Relaxed structures from a DFT study of interstitial H in amorphous In-Ga oxide (In:Ga = 2:1)

They can include metastable forms and reference structures, such as a clean host or a free molecule. Learned potentials proposed many of the starting structures, and made any amorphous part.

A periodic cell (Ga24HIn48O108, charge -1), relaxed in r2SCAN:
181
Lattice="13.2815 0 0 0 13.2815 0 0 0 13.2815" pbc="T T T"
O 5.577 3.793 0.07
O 10.111 8.414 0.098
O 12.779 9.039 0.067
O 8.424 4.82 0.194
In 10.046 6.218 0.242
Ga 7.063 12.03 0.153
O 0.675 13.09 0.178
In 8.617 1.475 0.251
In 0.112 11.031 0.292
O 8.815 12.677 0.347
O 3.289 0.762 0.374
In 3.528 12.075 0.416
Ga 1.893 1.954 0.459
In 3.109 5.143 0.523
O 7.064 7.62 0.494
In 5.053 1.85 0.704
Ga 12.651 4.22 0.705
O 4.451 6.723 0.678
In 12.087 0.864 0.819
In 3.276 8.715 0.755
O 2.17 10.64 0.944
O 0.177 2.471 0.986
O 5.457 12.072 1.09
O 10.416 1.955 1.249
Ga 7.017 4.263 1.212
O 12.181 6.616 1.215
O 3.063 3.165 1.28
In 8.5 8.76 1.492
O 7.469 2.497 1.679
O 7.674 10.726 1.66
O 11.609 12.316 1.664
O 4.929 9.2 1.813
In 11.724 8.614 1.862
In 9.511 11.802 2.187
O 9.684 6.844 2.253
In 5.682 7.291 2.329
O 11.924 4.212 2.379
O 13.086 10.31 2.412
O 2.688 5.396 2.519
O 6.687 5.414 2.594
O 2.185 8.343 2.558
O 5.048 1.417 2.748
O 10.068 9.704 2.654
In 5.74 10.823 2.764
In 10.584 2.774 3.113
Ga 2.875 3.559 3.145
In 1.825 10.369 3.117
O 8.949 0.296 3.226
In 7.038 1.127 3.277
Ga 12.321 11.766 3.344
O 2.342 1.551 3.378
In 11.441 5.923 3.378
O 7.313 8.184 3.35
O 3.641 11.469 3.449
Ga 2.727 6.907 3.536
In 8.312 6.267 3.718
O 12.216 1.547 3.836
O 9.676 4.609 3.924
O 11.941 7.875 3.91
O 6.36 12.52 3.944
In 3.817 0.208 4.039
O 1.19 3.743 3.994
Ga 0.71 1.926 4.071
O 4.496 7.043 4.089
O 10.688 11.653 4.199
O 0.597 12.207 4.207
O 4.24 3.91 4.362
O 7.123 2.643 4.691
In 10.507 9.422 4.84
O 5.766 10.044 4.754
O 1.507 6.618 4.882
In 9.741 0.008 5.133
O 10.069 2.172 5.128
Ga 7.282 8.863 5.131
Ga 5.371 2.739 5.222
O 1.892 9.861 5.196
Ga 0.88 4.925 5.341
O 12.336 5.273 5.302
O 9.06 7.786 5.273
In 5.187 5.63 5.443
O 12.545 9.962 5.432
O 7.312 5.505 5.489
O 8.202 10.491 5.501
Ga 6.758 11.734 5.531
O 5.001 1.032 5.575
In 8.638 3.724 5.576
In 0.233 8.139 5.56
In 3.863 10.639 5.657
Ga 0.6 11.16 5.787
O 0.484 1.759 5.907
Ga 11.871 1.836 5.883
O 3.04 12.627 5.992
O 11.304 0.196 6.511
O 8.171 12.832 6.493
O 6.707 8.074 6.727
O 5.29 3.765 6.769
Ga 11.491 5.714 6.882
O 11.848 7.557 6.858
O 10.354 10.061 6.91
O 5.514 11.619 6.905
O 1.4 4.382 6.996
O 9.773 5.04 6.986
O 3.855 6.023 6.976
In 1.603 0.477 7.074
In 8.305 6.702 7.096
O 4.048 9.15 7.059
O 11.688 3.197 7.213
Ga 8.86 11.047 7.278
O 0.717 11.88 7.447
In 4.729 0.241 7.509
O 8.405 2.76 7.549
Ga 3.135 7.638 7.493
O 1.321 7.856 7.451
O 3.151 1.737 7.848
In 3.335 4.037 7.815
Ga 10.949 8.759 7.995
In 5.852 9.497 8.115
Ga 10.078 3.323 8.176
In 8.376 0.694 8.395
In 0.114 3.486 8.431
In 6.553 3.543 8.467
O 9.62 7.598 8.538
O 7.669 10.414 8.522
In 11.571 13.003 8.538
O 0.128 1.274 8.555
O 6.264 1.358 8.568
O 7.253 5.572 8.562
O 12.309 5.553 8.578
O 9.601 12.162 8.649
O 10.358 1.534 9.039
In 0.08 7.351 9.034
O 3.823 7.501 9.238
O 12.286 9.18 9.217
H 0.524 0.799 9.326
O 2.01 3.432 9.443
O 4.741 4.411 9.394
O 3.915 13.007 9.434
In 5.564 6.405 9.458
In 0.075 11.117 9.623
O 4.821 10.37 9.678
O 9.937 4.085 9.852
O 6.586 8.232 9.932
In 2.88 1.514 10.085
O 1.945 10.132 10.065
Ga 3.31 11.418 10.102
In 8.559 7.885 10.299
In 8.387 11.298 10.306
O 1.381 13.075 10.345
O 7.853 13.271 10.325
O 12.672 3.692 10.478
O 1.315 6.512 10.463
O 6.785 3.286 10.621
In 11.332 5.45 10.605
O 9.562 9.656 10.739
In 6.269 1.167 10.814
In 2.716 8.195 10.788
In 10.951 2.377 10.939
In 1.413 4.389 11.173
O 12.095 7.295 11.198
O 4.483 2.131 11.275
Ga 5.038 4.014 11.369
In 8.318 4.399 11.426
O 9.369 6.281 11.353
Ga 5.398 10.128 11.395
O 6.064 5.787 11.455
O 12.517 11.034 11.629
Ga 0.483 0.522 11.738
In 11.337 9.26 11.73
O 9.126 2.452 11.841
O 3.372 4.77 11.824
O 11.986 0.921 11.943
O 1.56 2.106 11.867
O 6.972 10.899 11.921
O 3.953 11.296 11.867
O 4.628 8.572 12.037
Ga 5.736 7.148 12.634
O 11.346 4.671 12.696
O 2.052 7.835 12.697
In 0.159 7.059 12.835
O 6.56 0.711 12.884
O 0.89 5.04 13.169

A periodic cell (Ga24HIn48O108, charge -1), relaxed in HSE06:
181
Lattice="13.2815 0 0 0 13.2815 0 0 0 13.2815" pbc="T T T"
O 5.607 3.749 0.052
O 10.085 8.4 0.101
O 12.753 9.034 0.075
O 8.428 4.827 0.181
In 10.045 6.225 0.241
Ga 7.066 12.031 0.153
O 0.648 13.059 0.168
In 8.646 1.476 0.293
In 0.133 11.003 0.264
O 3.28 0.78 0.414
In 3.514 12.097 0.377
O 8.806 12.686 0.374
Ga 1.908 2.001 0.47
In 3.081 5.162 0.532
O 7.04 7.638 0.494
In 5.066 1.836 0.712
Ga 12.65 4.224 0.704
O 4.431 6.73 0.678
In 12.091 0.854 0.819
In 3.268 8.717 0.769
O 2.185 10.649 0.925
O 0.172 2.469 0.976
O 5.438 12.031 1.046
Ga 7.029 4.252 1.201
O 12.179 6.636 1.221
O 10.436 1.94 1.307
O 3.071 3.195 1.301
In 8.487 8.758 1.496
O 7.495 2.499 1.698
O 7.669 10.721 1.66
O 11.58 12.34 1.694
O 4.917 9.187 1.827
In 11.719 8.618 1.867
In 9.499 11.795 2.2
O 9.681 6.83 2.252
In 5.68 7.287 2.325
O 11.948 4.24 2.386
O 13.095 10.317 2.381
O 2.663 5.416 2.522
O 6.703 5.424 2.562
O 2.19 8.366 2.568
O 10.065 9.702 2.647
O 5.072 1.398 2.735
In 5.715 10.829 2.75
In 10.636 2.804 3.141
In 1.829 10.392 3.113
Ga 2.891 3.587 3.162
O 8.921 0.252 3.253
In 7.045 1.129 3.295
O 7.31 8.17 3.346
Ga 12.312 11.743 3.332
O 2.368 1.577 3.408
In 11.438 5.939 3.381
O 3.635 11.488 3.436
Ga 2.722 6.923 3.541
In 8.309 6.261 3.711
O 12.256 1.62 3.899
O 9.69 4.619 3.936
O 11.93 7.881 3.906
O 6.346 12.519 3.933
In 3.828 0.214 4.036
Ga 0.757 1.95 4.136
O 1.235 3.759 4.054
O 4.496 7.019 4.078
O 10.691 11.636 4.208
O 0.585 12.188 4.187
O 4.281 3.929 4.345
O 7.131 2.64 4.702
O 5.755 10.048 4.737
In 10.51 9.411 4.835
O 1.5 6.641 4.886
In 9.754 0.004 5.132
O 10.07 2.167 5.121
Ga 7.275 8.864 5.118
Ga 5.382 2.753 5.227
O 1.909 9.881 5.185
O 12.339 5.281 5.308
O 9.054 7.783 5.261
Ga 0.883 4.955 5.372
O 12.556 9.953 5.429
O 7.308 5.498 5.472
In 5.186 5.637 5.455
O 8.186 10.485 5.5
Ga 6.755 11.728 5.513
O 5.002 1.05 5.563
In 8.648 3.718 5.573
In 0.235 8.146 5.575
In 3.87 10.65 5.668
Ga 0.607 11.164 5.773
Ga 11.89 1.831 5.892
O 0.511 1.736 5.953
O 3.056 12.638 5.976
O 11.3 0.202 6.512
O 8.185 12.825 6.481
O 6.707 8.075 6.71
O 5.281 3.769 6.774
Ga 11.488 5.703 6.888
O 11.854 7.542 6.852
O 10.342 10.041 6.895
O 5.519 11.636 6.885
O 1.394 4.399 7.027
O 9.77 5.031 6.988
O 3.853 6.024 6.979
In 1.635 0.457 7.11
In 8.29 6.696 7.079
O 4.057 9.155 7.069
O 11.693 3.194 7.221
Ga 8.856 11.039 7.266
O 0.739 11.876 7.426
In 4.742 0.255 7.486
Ga 3.145 7.643 7.506
O 1.33 7.85 7.455
O 8.408 2.754 7.551
O 3.165 1.764 7.839
In 3.331 4.035 7.828
Ga 10.947 8.741 7.976
In 5.863 9.477 8.122
Ga 10.078 3.313 8.175
In 8.376 0.679 8.377
In 0.119 3.463 8.439
In 6.547 3.537 8.461
O 7.22 5.561 8.52
O 9.599 7.602 8.508
O 7.658 10.423 8.511
In 11.573 12.977 8.524
O 0.138 1.268 8.565
O 6.273 1.354 8.574
O 12.296 5.558 8.591
O 9.595 12.151 8.636
O 10.357 1.516 9.031
In 0.085 7.336 9.022
O 12.283 9.145 9.198
H 0.518 0.788 9.341
O 3.815 7.488 9.255
O 3.788 12.965 9.299
O 4.74 4.402 9.399
O 2.007 3.422 9.454
In 5.559 6.39 9.463
In 0.037 11.1 9.629
O 4.826 10.356 9.678
O 9.957 4.059 9.862
O 6.605 8.194 9.882
Ga 3.295 11.389 10.044
In 2.886 1.499 10.067
O 1.923 10.121 10.064
In 8.564 7.866 10.276
In 8.379 11.288 10.286
O 7.859 13.264 10.305
O 1.365 13.126 10.358
O 12.672 3.686 10.48
O 1.303 6.519 10.469
O 6.808 3.313 10.617
In 11.343 5.436 10.617
In 6.341 1.21 10.839
In 2.706 8.195 10.792
O 9.536 9.641 10.752
In 10.947 2.345 10.913
O 4.509 2.105 11.222
In 1.413 4.387 11.172
O 12.078 7.284 11.224
O 9.365 6.265 11.33
Ga 5.032 4.009 11.373
In 8.36 4.37 11.437
Ga 5.37 10.179 11.41
O 6.002 5.806 11.462
O 12.501 10.982 11.629
In 11.306 9.238 11.747
Ga 0.491 0.558 11.758
O 3.937 11.364 11.816
O 1.578 2.125 11.891
O 9.15 2.43 11.871
O 3.358 4.725 11.856
O 6.962 10.926 11.904
O 11.992 0.944 11.958
O 4.619 8.611 12.045
Ga 5.712 7.172 12.637
O 11.344 4.69 12.71
O 2.038 7.861 12.699
In 0.15 7.069 12.842
O 6.574 0.72 12.896
O 0.881 5.053 13.163
